Computed values

Q: What does r²SCAN+rVV10 give for the band of the O-H stretch of weakly hydrogen-bonded OH bonded to Si (the higher in wavenumber of 2 such; 3 modes per cell) at the reacting site before the step O-H* + HfI4 → O-HfI3* + HI on α-cristobalite SiO₂(101) with a single-silanol density of 4.9 nm⁻² (A_cell = 1.6 nm²) (remark: not checked against measurements)?
A: The surface-normal component of the infrared intensity per cell is 13 km/mol.

Task: estimate the r²SCAN+rVV10 result for the band of the rock of CH3 bonded to Si (mixed with the wag of SiH2 bonded to C and Ge; the higher in wavenumber of 2 such; 2 modes per cell) at the reacting site after the step SiH3CH3(g) → SiH2CH3* + H* (at the two atoms of one dimer (bare Ge and bare Ge)) on otherwise H-covered Si(001)-2×1 (2.4 nm² cell) (remark: not checked against measurements; the product may have lower forms).
Answer: surface-normal component of the infrared intensity per cell 110 km/mol

Q: What does r²SCAN+rVV10 give for the band of the antisymmetric N-H stretch of weakly hydrogen-bonded NH2 bonded to Hf and Si (mixed with the N-H stretch of weakly hydrogen-bonded NH bonded to two Si; one mode per cell) at the reacting site after the step N-H* + Hf(NMe2)4 → N-Hf(NMe2)3* + HNMe2 on β-Si₃N₄(0001) (NH₂: 6.0 nm⁻², NH: 6.0 nm⁻²) (A_cell = 1.5 nm²) (remark: not checked against measurements; the product may have lower forms)?
A: The surface-normal component of the infrared intensity per cell is 4.8 km/mol.